Q: What does transition-state theory on rev-vdW-DF2//r2SCAN+rVV10 give for the reaction C2H5S* + H2O → EtSH + OH* at a full inhibitor layer of ethanethiol (bound by EtSH + OH* → C2H5S* + H2O; 3.3 per nm²) on amorphous HfO$_2$ with 6.7 OH/nm² (10 Pa gas pressure, 1.19 nm² cell) (remark: r2SCAN+rVV10 missed its lab check on layers' densities and losses; one patch of a glass that a learned potential made; the reference surface relaxed to a lower form; the saddle may be that of another motion)?
A: The Arrhenius activation energy referenced to the adsorbed state at 250 °C is 0.55 eV, the log10[k(250 °C)/s⁻¹] for the adsorbed precursor state reacting is 6.2, the log10 of the back-reaction rate constant in s⁻¹ at 250 °C is 6.1 and the log10 γ (γ = reaction probability per collision) at 250 °C is -5.5.